Computed values

- Mg2Si2PSbAs2 (C2): r2SCAN meta-GGA energy of formation -0.36 eV/atom
- Nb4Li3 (P6/mmm, no. 191): vdW-DF-cx (remark: doubtful: it includes the strain energy of another functional's geometry) energy of formation 0.48 eV/atom
- Al2TeSe4 (I4/m, no. 87): r2SCAN meta-GGA energy of formation -0.73 eV/atom
- B3N2P (I-4m2): AM05 energy of formation -0.54 eV/atom
- Mo2InGaO6 (Pm, no. 6): r2SCAN meta-GGA energy of formation -1.66 eV/atom
- CaWSeO3 (P1, no. 1): WC (remark: doubtful: it includes the strain energy of another functional's geometry) energy of formation -2.08 eV/atom
- SnCSi6 (P-42m): GGA-PBEsol energy of formation 0.29 eV/atom
- CdZn3O4 (P-4m2, no. 115): r2SCAN+D4 energy of formation -1.53 eV/atom
- Ga3BN2P2 (Pm, no. 6): PET-OMat-S (machine-learned potential) energy of formation -0.29 eV/atom
- Sn5S3Te2 (C2/m): GGA-PBEsol energy of formation -0.37 eV/atom
- Mg2YAg (F-43m): MS0 energy of formation -0.24 eV/atom
- Rb3AuC4N4 (R3c, no. 161): r2SCAN+D3(BJ)-ATM (remark: doubtful: it includes the strain energy of another functional's geometry) energy of formation -0.27 eV/atom
- HfTiMoCu (P4mm, no. 99): r2SCAN meta-GGA energy of formation -0.12 eV/atom
- Ga4PAs2Sb (I-4, no. 82): WC energy of formation -0.26 eV/atom
- Ta6BSi2 (P-62m, no. 189): BLYP (remark: doubtful: it includes the strain energy of another functional's geometry) energy of formation -0.29 eV/atom
- Sc2AlGaN4 (C2/m, no. 12): RPA@r2SCAN energy of formation -1.39 eV/atom
- Hf3Al2B4 (R32, no. 155): GGA-PBEsol energy of formation -0.54 eV/atom
- Rh3P3ICl5 (P31m, no. 157): r2SCAN+rVV10 (remark: doubtful: it includes the strain energy of another functional's geometry) energy of formation -0.89 eV/atom
- MgZn4Se2Te3 (R3m, no. 160): PET-OMat-S (machine-learned potential) energy of formation -0.61 eV/atom
- Rb2Li2Cd2SeS3 (C2): optB88-vdW (remark: doubtful: it includes the strain energy of another functional's geometry) energy of formation -1.19 eV/atom
- Si5C (Imm2, no. 44): r2SCAN meta-GGA energy of formation 0.12 eV/atom
- RbScSbH (P3m1): WC energy of formation -0.45 eV/atom
- Zr5Co (P4/mmm, no. 123): HSE06 hybrid DFT energy of formation 0.05 eV/atom
- BaCoCuP2 (I-4m2, no. 119): SevenNet-l3i5 (machine-learned potential) energy of formation -0.68 eV/atom
- ThOsH6 (R-3m, no. 166): PBEsol+SOC energy of formation -0.45 eV/atom
- Hf6CuAg5 (Cmm2): r2SCAN+rVV10+SOC (remark: doubtful: it includes the strain energy of another functional's geometry) energy of formation -0.11 eV/atom
- In4P2AsSb (P-42m, no. 111): MS2 energy of formation -0.17 eV/atom
- PtSiS (Pca21, no. 29): DFT-LDA (remark: doubtful: it includes the strain energy of another functional's geometry) energy of formation -0.87 eV/atom
- In3Al2P4As (R3m, no. 160): AM05 (remark: doubtful: it includes the strain energy of another functional's geometry) energy of formation -0.30 eV/atom
- Sc3Se2S (Cmcm, no. 63): HSE06 hybrid DFT energy of formation -1.83 eV/atom
- MgScZr (I4mm, no. 107): GGA-PBEsol energy of formation -0.04 eV/atom
- BeHg4SSe4 (R3m, no. 160): PET-OMat-S (machine-learned potential) energy of formation -0.22 eV/atom